| Formula | Functional | Remark | Adatom migration barrier for hopping in the most favourable direction [eV] |
|---|---|---|---|
| single Cu adatom on Cu(111) with 25% of the surface-layer atoms replaced by Al | DFT-PBEsol | not checked against measurements; the added element's arrangement is assumed | 0.193 |
| single Cu adatom on Ru(0001) with 0.25 ML Zn substituted into the top layer | r²SCAN+rVV10 | not checked against measurements; the slab's magnetism may be an artefact; the added element's arrangement is assumed | 0.309 |